DFT results

With r2SCAN-D4//ωB97X-D3(BJ), we obtain for RhCl(CO)2 + N2H4 → Rh(NH2)2Cl(CO)2 (gas phase, oxidative addition) (remark: the same calculation in ωB97M-V missed its lab check on activation energies; spin-contaminated) a singlet TS enthalpy relative to isolated reactants (T = 298 K) of 11.7 kJ mol⁻¹.